{"formula": "Ag4CsKRb2Te4", "sg": "No. 107", "xc": "MACE-MPA-0 (machine-learned potential)", "formation energy from the elements [eV atom⁻¹]": -0.63}
{"formula": "FeNi4", "sg": "I4/m", "xc": "RPA@PBEsol", "remark": "doubtful: it includes the strain energy of another functional's geometry", "formation energy from the elements [eV atom⁻¹]": -0.05}
{"formula": "Pb7STe6", "sg": "R-3m", "xc": "DFT-LDA", "formation energy from the elements [eV atom⁻¹]": -0.40}
{"formula": "RbSe3SiTl", "sg": "No. 1", "xc": "rev-vdW-DF2", "remark": "doubtful: it includes the strain energy of another functional's geometry", "formation energy from the elements [eV atom⁻¹]": -0.72}
{"formula": "GeMoSi", "sg": "No. 189", "xc": "optB88-vdW", "formation energy from the elements [eV atom⁻¹]": 0.22}
{"formula": "YAu2Ge2", "sg": "I4/mmm", "xc": "optB88-vdW", "formation energy from the elements [eV atom⁻¹]": -0.41}
{"formula": "Ga3AlAsSbP2", "sg": "Pmm2", "xc": "AM05", "formation energy from the elements [eV atom⁻¹]": -0.30}
{"formula": "CdHgZn2Se4", "sg": "P-42m", "xc": "SG4", "formation energy from the elements [eV atom⁻¹]": -0.48}
{"formula": "Ga2N7Sc2Y3", "sg": "No. 139", "xc": "DFT (r2SCAN)", "formation energy from the elements [eV atom⁻¹]": -1.37}
{"formula": "CuMgPtTi", "sg": "No. 216", "xc": "hybrid DFT (HSE06)", "remark": "doubtful: it includes the strain energy of another functional's geometry", "formation energy from the elements [eV atom⁻¹]": -0.58}
{"formula": "SiTaTi", "sg": "No. 129", "xc": "DFT (PBEsol)", "formation energy from the elements [eV atom⁻¹]": -0.55}
{"formula": "Sc5SbP4", "sg": "Immm", "xc": "DFT (PBEsol)", "formation energy from the elements [eV atom⁻¹]": -1.40}
{"formula": "HgPb3Sn2Te6", "sg": "No. 12", "xc": "AM05", "remark": "doubtful: it includes the strain energy of another functional's geometry", "formation energy from the elements [eV atom⁻¹]": -0.27}
{"formula": "Au5Cr2Ir", "sg": "No. 139", "xc": "rVV10", "remark": "doubtful: it includes the strain energy of another functional's geometry", "formation energy from the elements [eV atom⁻¹]": 0.19}
{"formula": "Ag2Ba2Br2SeTe", "sg": "No. 99", "xc": "hybrid DFT (HSE06)", "formation energy from the elements [eV atom⁻¹]": -1.48}
{"formula": "Mo2Ni9Ti", "sg": "No. 69", "xc": "r2SCAN+rVV10", "formation energy from the elements [eV atom⁻¹]": -0.18}
{"formula": "HfPtPd2", "sg": "P4/mmm", "xc": "MS2", "remark": "doubtful: it includes the strain energy of another functional's geometry", "formation energy from the elements [eV atom⁻¹]": -0.96}
{"formula": "InGa3P2Sb2", "sg": "Pm", "xc": "SevenNet-l3i5 (machine-learned potential)", "formation energy from the elements [eV atom⁻¹]": -0.19}
{"formula": "Al4InSb5", "sg": "No. 44", "xc": "PET-OMAD-S (machine-learned potential)", "formation energy from the elements [eV atom⁻¹]": -0.11}
{"formula": "AuInN2Zr4", "sg": "No. 187", "xc": "DFT (r2SCAN)", "formation energy from the elements [eV atom⁻¹]": -1.22}
{"formula": "CaCu2ScSn2", "sg": "No. 164", "xc": "r2SCAN+SOC", "formation energy from the elements [eV atom⁻¹]": -0.54}
{"formula": "AlTi", "sg": "No. 11", "xc": "DFT (r2SCAN)", "formation energy from the elements [eV atom⁻¹]": -0.41, "measured": "AlTi (P4/mmm): formation enthalpy = -72.4 kJ/mol (from fcc Al and alpha-Ti)"}
{"formula": "GeSe2Sn", "sg": "No. 8", "xc": "DFT (PBEsol)", "formation energy from the elements [eV atom⁻¹]": -0.34}
{"formula": "As4Br3ClSe4", "sg": "No. 8", "xc": "r2SCAN+rVV10", "remark": "doubtful: it includes the strain energy of another functional's geometry", "formation energy from the elements [eV atom⁻¹]": -0.40}
{"formula": "HfN3NbZr", "sg": "No. 187", "xc": "PET-MAD-S 1.6 (machine-learned potential)", "formation energy from the elements [eV atom⁻¹]": -1.75}
{"formula": "MgZn2Cd4O7", "sg": "Imm2", "xc": "DFT (r2SCAN)", "formation energy from the elements [eV atom⁻¹]": -1.52}
{"formula": "MgPd6Ta", "sg": "No. 123", "xc": "LAK", "formation energy from the elements [eV atom⁻¹]": -0.45}
{"formula": "Pt3S8W", "sg": "No. 164", "xc": "rev-vdW-DF2", "formation energy from the elements [eV atom⁻¹]": -0.53}
{"formula": "Cl5Cs2OSb", "sg": "No. 107", "xc": "hybrid DFT (HSE06)", "formation energy from the elements [eV atom⁻¹]": -1.39}
{"formula": "CaS4Sb2", "sg": "No. 166", "xc": "SevenNet-l3i5+D3(BJ) (machine-learned potential)", "formation energy from the elements [eV atom⁻¹]": -0.88}
{"formula": "FeSbV", "sg": "No. 194", "xc": "DFT (r2SCAN)", "remark": "doubtful", "formation energy from the elements [eV atom⁻¹]": 0.19}
{"formula": "CdPPt5", "sg": "No. 123", "xc": "DFT-LDA", "remark": "doubtful: it includes the strain energy of another functional's geometry", "formation energy from the elements [eV atom⁻¹]": -0.36}